B3 MgSe, Ge-on-Mg substitution (Ge_Mg), substituted fraction x = 1/27
functional: r²SCAN+rVV10
theoretical widest gap in the density of states around EF: 1.806 eV
theoretical ε(lowest unoccupied) − ε(highest occupied): 1.806 eV
experiment: undoped MgSe (zinc blende, F-43m): band gap 4.05 eV (300 K)

Ba2RuO2Se2 (space group C2/m), (010) surface, 6.0 Å film
functional: HSE12s
WF: 3.18 eV

CsCl-type AlY, (110) surface, 12.6 Å thick layer
functional: vdW-DF3-opt1
WF: 3.67 eV

LaTaN2O (space group P21/m), (010) surface, 7.8 Å film
functional: r²SCAN
ionization potential: 4.40 eV

Li2IrSi3 (space group P63/mmc)
functional: r²SCAN+SOC
density of states within about 0.4 eV of the Fermi energy: 0.267 states/eV per atom

ordered RuGe₀.₅Sn₀.₅ (space group No. 123)
functional: r²SCAN
a-axis lattice constant: 3.092 angstrom
length of lattice vector c: 6.306 angstrom

PbTe₃ (space group No. 129), (100) surface, 6.7 Å thick layer
functional: HSE
remark: doubtful
WF: 4.86 eV

Ag₈Pd (space group No. 139)
functional: GGA-PBEsol
cell volume per atom: 16.4 Å3/atom

NbTaN (space group No. 11), (010) surface, 9.3 Å thick layer
functional: DFT-LDA
density of states within about 0.2 eV of the Fermi energy: 0.612 states/eV per atom

gamma-InSe (space group No. 160), Pd-on-Se substitution (Pd_Se) (site 1 of 2), 7.14% Pd-doped
functional: rev-vdW-DF2
theoretical widest gap in the density of states around EF: 0.741 eV
theoretical ε(lowest unoccupied) − ε(highest occupied): 0.741 eV
experiment: undoped InSe (γ, R3m): band gap 1.25 eV (single crystal, 298 K, PL peak energy, exfoliated multilayer flake about 20 nm thick, photoluminescence)

AlBaSiF (space group No. 129), neutral Si-site vacancy (V_Si), 32 atoms per supercell
functional: HSE
remark: doubtful
net spin magnetic moment per cell: 0.500 Bohr magnetons
maximum atom-resolved spin moment: 0.018 Bohr magnetons

AuBa₂P (space group No. 166)
functional: LMBJ
theoretical widest gap in the density of states around EF: 1.407 eV
theoretical ε(lowest unoccupied) − ε(highest occupied): 1.407 eV

SiS (space group No. 36)
functional: HISS
theoretical E_gap: 1.05 eV

Al₂La₂Se (space group No. 166)
functional: optB88-vdW
density of states within about 0.2 eV of the Fermi energy: 0.442 states/eV per atom

Ga₆Ni₅ (space group No. 12), neutral O interstitial defect (Oᵢ), 33 atoms per supercell
functional: GAM
density of states within about 0.4 eV of the Fermi energy: 0.394 states/eV per atom

SnGeS2Se2 (space group P3m1), P substituting for Se (next to 3 Ge), 1 in 8
functional: DFT-LDA
net spin magnetic moment per cell: 0.917 Bohr magnetons
maximum atom-resolved spin moment: 0.492 Bohr magnetons